Calculated properties

| Formula | System | Theory | Remark | Result |
|---|---|---|---|---|
| MgO(100), bare before modification, with each of 2.8 O per nm² replaced by 2 Cl | in-plane supercell area: 1.41 nm2 | r2SCAN+rVV10 | a rebuilt layer, which a real surface needn't reach | shift of the vacuum level from the unmodified surface (against the potential deep in the slab) 2.34 eV |
| PH3 on defective single-layer MoS2 (unsupported), with 1 in 16 S sites of the top S layer vacant | molecular adsorption, coverage 0.72 nm⁻² | r2SCAN+rVV10 | - | deformation energy of the surface 0.00 eV; deformation energy of the adsorbate 0.00 eV; interaction energy of the deformed adsorbate and surface -0.23 eV; nonlocal dispersion term of the adsorption energy -0.16 eV; zero-point energy change on adsorption 0.02 eV; highest harmonic wavenumber of the adsorbate 2401 cm-1 |
| Si | complex formed by Ge on a lattice site and a C interstitial defect, defect charge 0, Cs point symmetry | DFT (r2SCAN) | - | bond length C-Si (the shortest at the defect, 64-site cell, one k-point) 1.734 Å; net spin moment 0 μB |
| BF(OH)⁻ + OH channel of dissociative attachment to BF(OH)2 in the gas phase | - | PBE0-D3(BJ)//ωB97X-D3(BJ) | not checked against measurements | thermochemical threshold energy at 0 K 5.56 eV |
| gas-phase dissociation TaF4(NHMe) → TaF4 + NHMe | - | ωB97M-V//ωB97X-D3(BJ) | not checked against measurements | bond dissociation energy at 0 K 3.99 eV |
| elementary step CH2NH2* + * → CH2* + NH2* on Si-terminated TaSi2(10-12) | - | rev-vdW-DF2 | not checked against measurements; the surface itself rearranges | reaction energy (each species adsorbed separately) -0.76 eV |
| Si4O5N2/Si(001) stack | Si atom (bonded to 2 O at 1.62 to 1.66 Å and 2 Si at 2.43 to 2.48 Å; 4.4 Å from the defect's centre; 0.5 Å into the Si from the interface) at interstitial H (charge +1; 0.9 Å into the Si from the interface) in a stack | HSE06 ΔSCF | atoms' shifts narrowly missed their lab check; one small model of the interface; the frozen core made Si's shifts 12% too large in test molecules | core-level Si 2p binding-energy shift (relative to the same atom without the defect) 0.28 eV |
| gaseous InMe2(nPr) | name: dimethyl(propyl)indium | PBE0-D3(BJ)//ωB97X-D3(BJ) | not checked against measurements | vertical ionization energy 8.35 eV; adiabatic ionization energy 7.39 eV; adiabatic electron affinity 0.26 eV; anion vertical detachment energy 0.97 eV |